First-principles data

CuAl2 (copper dialuminide) (P21/m, #11) by mBEEF -> density of states within about 0.2 eV of the Fermi level 0.267 states/eV per atom